Simulation summary

1. Cu15Ga (P4/mmm): r2SCAN optical absorption per unit volume of a small spherical particle in water between 400 and 700 nm 27 μm²/μm³, optical absorption per unit volume of a small spherical particle in water between 700 and 1350 nm 1.1 μm²/μm³
2. BaAgSb2 (P4/nmm): r2SCAN+rVV10 wavelength of the reflectance dip 540 nm, reflectivity at the dip wavelength 23 %